Computed values

AsBr2Rb5S4 (Amm2)
functional: a fit to the RPA's screening (on r²SCAN's bands)
range-separation parameter: 1.17 Å⁻¹

MgZn2S3 (Cc)
functional: a fit to the RPA's screening (on r²SCAN's bands)
range-separation parameter: 1.25 Å⁻¹

ErAlO3 (Pnma)
functional: a fit to the RPA's screening (on r²SCAN's bands)
range-separation parameter: 1.48 Å⁻¹

Be3Te4Zn (P-43m)
functional: a fit to the RPA's screening (on r²SCAN's bands)
range-separation parameter: 1.20 Å⁻¹